Task: estimate the r2SCAN meta-GGA result for Y₂Al₂GeSi (C2/m, no. 12) (under biaxial strain of +3% in the (100) plane).
Answer: DOS near E_F (about ±0.4 eV) 0.280 states/eV per atom

Task: estimate the DFT (PBEsol) result for ZrNb5N6 (R32) (+1.5% biaxial strain in the (10-10) plane) (remark: doubtful: the average over energy may be far from the value at the Fermi level itself, and can even change the other way).
Answer: DOS near E_F (about ±0.4 eV) 0.286 states/eV per atom

Task: estimate the rev-vdW-DF2 result for NbVN₂ (P-6m2, no. 187).
Answer: DOS near E_F (about ±0.4 eV) 0.171 states/eV per atom

Task: estimate the optB86b-vdW result for WMo2ReSe8 (Pmm2) (+2% biaxial strain in the (010) plane, other dimensions held).
Answer: DOS near E_F (about ±0.4 eV) 0.243 states/eV per atom

Q: What does r2SCAN meta-GGA give for MoGe₂ (Pnma, no. 62) (+2% [001] uniaxial strain)?
A: The DOS near E_F (about ±0.4 eV) is 0.132 states/eV per atom, the strain energy is 5.996 meV atom⁻¹ and the uniaxial tensile stress (negative in compression) is 6.163 GPa.

Q: What does DFT (PBE) give for Cu15Al4 (P4/mmm)?
A: The DOS near E_F (about ±0.4 eV) is 0.319 states/eV per atom.

Q: What does DFT (PBEsol) give for Cu4SnSiO8 (C2/m)?
A: The DOS near E_F (about ±0.4 eV) is 0.663 states/eV per atom.

Task: estimate the r²SCAN+SOC result for Ti₆AlN₇ (C2/m, no. 12).
Answer: DOS near E_F (about ±0.4 eV) 0.346 states/eV per atom